1. Ge on Cu's site in amorphous Cu50Zr50, mean over sites: PBEsol on r²SCAN geometries (remark: not checked against measurements; a learned potential made the glass; some hops end in hardly any well; only 2 sites gave a value; sites were chosen for an easy hop of the host's atom) barrier to jump into a neighbouring Cu vacancy 0.21 eV
2. Pb_Ga in free-standing monolayer GaSe: dielectric-dependent range-separated hybrid r²SCAN maximum stable charge state 1 e, lower limit of the stable charge-state range -1 e
3. adsorbed SiClN(CH3)2 splitting into adsorbed N(CH3)2 and SiCl on tetragonal MoSi2(110) with Mo/Si termination: r²SCAN+rVV10//rev-vdW-DF2 (remark: not checked against measurements) reaction energy relative to isolated adsorbed species, without coadsorbate interactions 0.49 eV
4. initially bare tetragonal SrTiO3(001), SrO-ended, after adsorbing 5.0 HF per nm², reaction HF(g) → HF(surface, split or whole), 1.21 nm² cell: r²SCAN+rVV10 (remark: not checked against measurements; a rebuilt layer, which a real surface needn't reach) mean ΔE_rxn from zero up to this coverage -2.02 eV, mean energy change of the reaction on going from 2.5 nm⁻² to this coverage -1.81 eV
5. clean m-HfO2(001), intact adsorbed HfCl4, coverage 0.95 per nm²: r²SCAN on r²SCAN+rVV10 geometries (remark: the surface is metastable, as it has a lower form; partly dissociated, with a bond stretched by over 18%; a bond of the surface opens) adsorbate-induced VL shift vs. the surface before adsorption 0.84 eV
6. hydroxylated α-Al2O3(0001), with 15.3 bridging OH per nm², Al atom (in CH2Al; bonded to C, and to 3 O of the surface) of the adsorbed product of the step O-AlMe2* → O-Al(CH2)* + CH4 (earlier: AlMe3 monomer binds at O-H and loses Me as CH4), coverage 0.73 per nm²: PBEsol ΔSCF on r²SCAN+rVV10 geometries (remark: not checked against measurements; the product may have lower forms) Al 2p3/2 CLS (ref. Al bonded to 3 C in TMAl gas) -2.73 eV
7. attack of aqueous OH⁻ that breaks the Si–Si bond of the Si cluster model SiH3-SiH3, 1 further explicit water, etchant at 1 mol/L, associative path: ωB97M-V/SMD//B3LYP-D4 (remark: this method missed its lab check; with so few waters the separated reactants lie too high, so the etchant seems too reactive) free energy of the product complex with respect to the isolated reactants at 25 °C -90.1 kJ/mol
8. amorphous In-Ga-Zn oxide (In:Ga:Zn = 5:1:3), O atom (bonded to 1 In, 1 Ga and 1 Zn at 1.83 to 2.08 Å), defect-free, quenched sample 6: HSE06 on r²SCAN geometries (remark: such values missed their lab check; a learned potential made the glass) ¹⁷O NMR quadrupolar coupling parameter C_Q 3.99 MHz